First-principles data

Compound, System, Method, Remark, QTAIM charge of Kr [e], max. glass-atom displacement [Å], Glass strain energy [eV], Deformation energy E_def remaining after guest removal [eV]
amorphous Ga2O3, "one Kr atom, at one cell's lowest site, centred 1.38 Å from the nearest atom of the undisturbed glass, closest contact Kr to O 2.78 Å, at rest", r2SCAN+rVV10, a learned potential made the glass; bonds of the glass change, 0.02, 1.95, 0.78, 0.28